First-principles data

Within r²SCAN, a 2D sheet of Hf₂Sn₂S₃Se₅ is found to have an ionization potential (IP) of 6.26 eV. Within HSE06@PBE, a sheet of SnZnSe2 (on the lattice of SnZnS2) (remark: doubtful) is found to have an ionization potential (IP) of 5.25 eV. A 2D sheet of HgBr₂ was studied in GGA-PBEsol, where its ionization potential (IP) equals 6.95 eV. A sheet of CrCl3 was studied in GGA-PBE, where its ionization potential (IP) equals 6.75 eV. A 2D sheet of Sb₄Se₃Te₃ (uniaxial ε = +1.5% along the shortest lattice translation) was studied in GGA-PBEsol, where its ionization potential (IP) equals 5.29 eV. A 2D sheet of CaH₄ZnO₄ was studied in r²SCAN, where its ionization potential (IP) equals 4.65 eV. Within HSEsol, a 2D sheet of Hf₂TiSnS₈ is found to have an ionization potential (IP) of 6.91 eV. A 2D sheet of InTe (+2% in-plane biaxial strain) was studied in GGA-PBE, where its ionization potential (IP) equals 5.35 eV. Within GGA-PBE, a 2D sheet of Hf₂Se₃S₃ (remark: doubtful) is found to have an ionization potential (IP) of 5.72 eV. Within GGA-PBEsol, a 2D sheet of PtSe₂ is found to have an ionization potential (IP) of 5.73 eV. A sheet of InGaS2 (+3% uniaxial strain in its plane, at right angles to a shortest lattice vector) was studied in GGA-PBE (remark: doubtful), where its ionization potential (IP) equals 6.03 eV. Within rev-vdW-DF2, a sheet of SnPtS2Se2 (remark: doubtful) is found to have an ionization potential (IP) of 5.54 eV. Within HSE06@PBE, a 2D sheet of Bi₂Se₃ is found to have an ionization potential (IP) of 6.02 eV. A 2D sheet of InSe (+2% in-plane biaxial strain) was studied in PBEsol+D3(BJ), where its ionization potential (IP) equals 5.95 eV. A 2D sheet of P₂Te₂Se was studied in DFT-LDA, where its ionization potential (IP) equals 4.62 eV. Within GGA-PBEsol, a 2D sheet of CdSe is found to have an ionization potential (IP) of 5.08 eV. Within WC, a sheet of SnSe2 is found to have an ionization potential (IP) of 5.97 eV. A sheet of CuCl2 (+1.5% uniaxial strain in its plane, at right angles to a shortest lattice vector) was studied in GGA-PBE (remark: doubtful), where its ionization potential (IP) equals 6.60 eV. Within r²SCAN, a 2D sheet of Cd₅SnO₆ (remark: doubtful) is found to have an ionization potential (IP) of 4.29 eV. Within GGA-PBEsol, a 2D sheet of WS₂ (-1% in-plane biaxial strain) is found to have an ionization potential (IP) of 5.70 eV. Within GGA-PBE, a 2D sheet of GeSSe (remark: doubtful) is found to have an ionization potential (IP) of 6.03 eV. Within GGA-PBEsol, a sheet of NiO2 is found to have an ionization potential (IP) of 8.10 eV. Within MS2, a sheet of HfS2 (+3% biaxial strain in its plane) is found to have an ionization potential (IP) of 6.84 eV. Within GGA-PBEsol, a 2D sheet of GeBiSbTe₄ (remark: doubtful) is found to have an ionization potential (IP) of 5.16 eV. Within r2SCAN+D3(BJ)-ATM, a sheet of MoSTe (remark: doubtful) is found to have an ionization potential (IP) of 5.52 eV. A sheet of BiCl3 (-2.4% biaxial strain in its plane) was studied in GGA-PBE, where its ionization potential (IP) equals 7.35 eV. Within HSEsol, a sheet of CuInSe2 is found to have an ionization potential (IP) of 6.12 eV. Within HSEsol, a 2D sheet of SnGeSSe (remark: doubtful) is found to have an ionization potential (IP) of 4.97 eV. A 2D sheet of ScSbSe₂Te was studied in r²SCAN (remark: doubtful), where its ionization potential (IP) equals 4.91 eV. A 2D sheet of CuAlTe₂ (+6% in-plane uniaxial strain perpendicular to the shortest lattice vector) was studied in GGA-PBEsol, where its ionization potential (IP) equals 4.51 eV. A 2D sheet of AuGaBr₄ (fixed AgGaBr₄ cell) was studied in HSE, where its ionization potential (IP) equals 6.38 eV. Within GGA-PBE, a 2D sheet of InGaSSe (uniaxial ε = -1% along the shortest lattice translation) (remark: doubtful) is found to have an ionization potential (IP) of 5.87 eV.